rev-vdW-DF2 gives the reaction Co(iPr-dad)* → Co* + iPr-dad* on Al/Co-terminated CoAl(110) (iPr-dad: 1,4-diisopropyl-1,4-diazabutadiene) (remark: the program warned about an electronic state; DFT didn't follow the whole path) a Co-N bond length in the transition state (breaking bond) of 2.62 Å, a magnitude of the imaginary vibrational wavenumber at the saddle point, slab kept rigid of 125 cm^-1, a q_ads(TS), net Bader charge of -1.58 e and a ΔZPE‡ (forward) of 0.01 eV.